DFT results

We ran r²SCAN on Cs2O6PtSe2 [C2/m, monoclinic] and found that its mean net atomic charge of Cs from Bader analysis is 0.89 e, its mean net atomic charge of Pt from Bader analysis is 0.92 e, its mean net atomic charge of Se from Bader analysis is 1.95 e and its mean net atomic charge of O from Bader analysis is -1.10 e.
We ran r²SCAN on CoIr [R-3m, rhombohedral] and found that its mean net atomic charge of Co from Bader analysis is 0.40 e and its mean net atomic charge of Ir from Bader analysis is -0.40 e.
When WRuPd [Cmcm] is calculated with r²SCAN, the mean net atomic charge of W from Bader analysis is 0.81 e, the mean net atomic charge of Ru from Bader analysis is -0.45 e and the mean net atomic charge of Pd from Bader analysis is -0.36 e.
When F2HMgRb [P4/mmm, tetragonal] is calculated with r²SCAN, the mean net atomic charge of Rb from Bader analysis is 0.85 e, the mean net atomic charge of Mg from Bader analysis is 1.76 e, the mean net atomic charge of H from Bader analysis is -0.79 e and the mean net atomic charge of F from Bader analysis is -0.91 e.
We ran r²SCAN on C4HfZr4 [I4/m, tetragonal] and found that its mean net atomic charge of Hf from Bader analysis is 1.33 e, its mean net atomic charge of Zr from Bader analysis is 1.81 e and its mean net atomic charge of C from Bader analysis is -2.14 e.
When Co6Ge6Mg [P6/mmm, hexagonal] is calculated with r²SCAN, the mean net atomic charge of Mg from Bader analysis is 1.66 e, the mean net atomic charge of Co from Bader analysis is -0.19 e and the mean net atomic charge of Ge from Bader analysis is -0.09 e.
When CaMgZn17 [R3m, rhombohedral] is calculated with r²SCAN, the mean net atomic charge of Ca from Bader analysis is 1.34 e, the mean net atomic charge of Mg from Bader analysis is 1.59 e and the mean net atomic charge of Zn from Bader analysis is -0.17 e.
When MgPPt [Pmc21, orthorhombic] is calculated with r²SCAN, the mean net atomic charge of Mg from Bader analysis is 1.68 e, the mean net atomic charge of Pt from Bader analysis is -0.93 e and the mean net atomic charge of P from Bader analysis is -0.75 e.
When CaFeSiO4·H2O [Cc, monoclinic] is calculated with r2SCAN+U, the mean net atomic charge of Ca from Bader analysis is 1.64 e, the mean net atomic charge of Fe from Bader analysis is 1.44 e, the mean net atomic charge of H from Bader analysis is 0.63 e, the mean net atomic charge of Si from Bader analysis is 3.30 e and the mean net atomic charge of O from Bader analysis is -1.53 e.
When GdAgTl [P-6m2] is calculated with r²SCAN, the mean net atomic charge of Gd from Bader analysis is 1.42 e, the mean net atomic charge of Ag from Bader analysis is -0.63 e and the mean net atomic charge of Tl from Bader analysis is -0.79 e.
We ran r2SCAN+U on Br6Na3Np [P21/c, monoclinic] and found that its mean net atomic charge of Na from Bader analysis is 0.89 e, its mean net atomic charge of Np from Bader analysis is 2.00 e and its mean net atomic charge of Br from Bader analysis is -0.78 e.
We ran r2SCAN+rVV10 on Ti2AsTe6 [C2/m] and found that its mean net atomic charge of Ti from Bader analysis is 1.49 e, its mean net atomic charge of As from Bader analysis is 0.19 e and its mean net atomic charge of Te from Bader analysis is -0.53 e.